Computed values

We ran vdW-DF2 on PhSH adsorbed on Ru(0001), with a full layer of H in fcc hollows (0.99 intact molecules per nm²) (remark: not checked against measurements) and found that its E_ads (negative for stable adsorption) is -0.58 eV. We ran RPBE-D3//r²SCAN+rVV10 on B2H6 on an a-Al2O3 surface with an OH density of 7.2 nm⁻² (0.90 intact molecules per nm²) (remark: not checked against measurements; one small patch, and a learned potential made the glass; the surface is metastable, as it has a lower form; at best metastable, as a reacted form is lower in r2SCAN+rVV10) and found that its E_ads (negative for stable adsorption) is -0.47 eV. We ran rev-vdW-DF2//r²SCAN+rVV10 on TiBr4 on an a-SiO2 surface with an OH density of 4.1 nm⁻² (0.69 intact molecules per nm²) (remark: the same calculation in r2SCAN+rVV10 missed its lab check; one small patch, and a learned potential made the glass; the surface is metastable, as it has a lower form) and found that its E_ads (negative for stable adsorption) is -0.62 eV. We ran RPBE-D3//r²SCAN+rVV10 on CF4 precursor or reactant on an unpassivated monoclinic HfO2(-111) surface (0.76 intact molecules per nm²) (remark: not checked against measurements) and found that its E_ads (negative for stable adsorption) is -0.12 eV. When Mo((CH3)3CN)2(N(CH3)2)2 adsorbed on Mo(110) precovered with 11.4 Si per nm² (1.75 nm² surface supercell) is calculated with optB88-vdW//rev-vdW-DF2 (remark: the same calculation in rev-vdW-DF2 missed its lab check on clean surfaces; the surface itself rearranges), the adsorption energy (negative values indicate binding) is -2.64 eV and the change in adsorption energy relative to the clean surface (positive = weaker binding) is 2.05 eV. We ran r²SCAN+rVV10 on HCl on the Si(100)-(2×1):Cl surface, one Cl on every dimer atom (0.85 intact molecules per nm²) (remark: not checked against measurements) and found that its E_ads (negative for stable adsorption) is -0.16 eV. When SiCl4 on clean Ge(100)-p(2×2) with buckled dimers (0.78 intact molecules per nm²) is calculated with rev-vdW-DF2//r²SCAN+rVV10 (remark: the same calculation in r2SCAN+rVV10 missed its lab check; at best metastable, as a reacted form is lower in r2SCAN+rVV10), the E_ads (negative for stable adsorption) is -0.39 eV.